First-principles data

Ba2GeP2 (P21/c) was studied in r2SCAN and r2SCAN+rVV10, where its electronic permittivity equals 9.46, its ionic permittivity equals 7.28, its refractive index equals 3.08, its birefringence equals 0.253, its reflectance below the gap equals 0.259 and its electronic polarisability equals 25.9 Å³ per formula unit.
tetrarooseveltite (AsBiO4) (evaluated at temperature T = 300 K) was studied in r2SCAN meta-GGA, where its median free path (heat carriers) equals 5.3 nm, its median speed (heat carriers) equals 2.0 km/s and its median lifetime (heat carriers) equals 3.8 ps.
Within r2SCAN with spin–orbit coupling, hole-type charge carriers in K3O3SV (#11) (remark: The holes are so heavy that they may hop rather than move in bands, which the calculation assumes) is found to have a highest power factor over relaxation time (300 K) of 5.4 ×10¹⁰ W/(m K² s), a highest power factor over relaxation time (600 K) of 5.9 ×10¹⁰ W/(m K² s) and a highest power factor over relaxation time (900 K) of 5.6 ×10¹⁰ W/(m K² s).
Within r2SCAN meta-GGA, C4KLaN8Si (#18) is found to have a refractive indices for light polarised (along a) of 1.682, a refractive indices for light polarised (along b) of 1.939 and a refractive indices for light polarised (along c) of 1.599.
Within r2SCAN meta-GGA, gamma-P3N5 (Imm2) (remark: signs depend on the cell's orientation) is found to have an ions' part of the Pockels coefficient (r33) of 0.94 pm/V, an ions' part of the Pockels coefficient (r23) of 1.27 pm/V, an ions' part of the Pockels coefficient (r42) of 1.06 pm/V, an ions' part of the Pockels coefficient (r51) of -0.25 pm/V and an ions' part of the Pockels coefficient (r13) of 0.81 pm/V.
Within HSE06 with spin–orbit coupling, conduction electrons in cinnabar-type HgSe is found to have a highest power factor over relaxation time (300 K) of 3.6 ×10¹⁰ W/(m K² s), a highest power factor over relaxation time (600 K) of 14 ×10¹⁰ W/(m K² s) and a highest power factor over relaxation time (900 K) of 30 ×10¹⁰ W/(m K² s).
As4Nb7 (#12) was studied in DFT (PBEsol), where its phonon-limited resistivity at 300 K equals 110.0 μΩ cm.
GaO6Y3 (#36) was studied in r2SCAN meta-GGA (remark: signs depend on the cell's orientation), where its ions' part of the Pockels coefficient (r33) equals 1.34 pm/V, its ions' part of the Pockels coefficient (r23) equals -0.88 pm/V, its ions' part of the Pockels coefficient (r51) equals -0.63 pm/V, its ions' part of the Pockels coefficient (r13) equals -0.53 pm/V and its ions' part of the Pockels coefficient (r42) equals -0.42 pm/V.
Within r2SCAN with spin–orbit coupling, hole-type charge carriers in GeLiPr (#189) (remark: The undoped crystal's own electrons and holes change the coefficient by 10 μV/K or more up to 10²⁰ per cm³ at 300 K, up to 10²⁰ at 600 K and up to 10²¹ at 900 K, and the second set's often at heavier doping and lower temperature too. Those values, of which some even have their sign reversed, hang on the overlap, and on giving electrons and holes the same relaxation time. r2SCAN can close a real gap. In the DFT code and without spin-orbit coupling, HSE06 gives these bands no gap) is found to have a highest power factor over relaxation time (300 K) of 14 ×10¹⁰ W/(m K² s), a highest power factor over relaxation time (600 K) of 35 ×10¹⁰ W/(m K² s) and a highest power factor over relaxation time (900 K) of 47 ×10¹⁰ W/(m K² s).
BeSe (#136) (evaluated at temperature T = 300 K) was studied in r2SCAN meta-GGA, where its frequency below which heat is carried (50%) equals 86 cm-1 and its frequency below which heat is carried (90%) equals 158 cm-1.
Within r2SCAN with spin–orbit coupling, electrons in Li3LaBi2 (P-3m1) (remark: The undoped crystal's own electrons and holes change the coefficient by 10 μV/K or more up to 10¹⁹ per cm³ at 300 K, up to 10²⁰ at 600 K and up to 10²⁰ at 900 K, and the second set's often at heavier doping and lower temperature too. Those values hang on the overlap, and on giving electrons and holes the same relaxation time. r2SCAN can close a real gap. HSE06 gives these bands no gap) is found to have a highest power factor over relaxation time (with a coefficient of at least 100 microvolt per K, 300 K) of 9.0 ×10¹⁰ W/(m K² s) and a highest power factor over relaxation time (with a coefficient of at least 100 microvolt per K, 600 K) of 33 ×10¹⁰ W/(m K² s).
Na3B3O4(OH)4 (Cc) was studied in r2SCAN meta-GGA (remark: signs depend on the cell's orientation), where its second-harmonic coefficient (d11) equals 0.41 pm/V, its second-harmonic coefficient (d32) equals 0.29 pm/V, its second-harmonic coefficient (d33) equals -0.26 pm/V, its second-harmonic coefficient (d31) equals 0.21 pm/V, its second-harmonic coefficient (d13) equals 0.18 pm/V and its second-harmonic coefficient (d12) equals 0.04 pm/V.
GaGeO3 (#162) was studied in r2SCAN meta-GGA, where its highest polar longitudinal frequency equals 785 cm-1.
Fe13Ge3 (#221) was studied in r2SCAN meta-GGA, where its mean phonon frequency (Fe) equals 210 cm-1 and its mean phonon frequency (Ge) equals 161 cm-1.
Within r2SCAN and r2SCAN+rVV10, C24H20BRb (#121) (remark: signs depend on the cell's orientation) is found to have an ions' part of the Pockels coefficient (r41) of -0.15 pm/V and an ions' part of the Pockels coefficient (r63) of -0.04 pm/V.
GdBi2O4Cl (P4/mmm) (at 300 K) was studied in r2SCAN meta-GGA, where its frequency below which heat is carried in 100 nm grains (50%) equals 72 cm-1 and its frequency below which heat is carried in 100 nm grains (90%) equals 324 cm-1.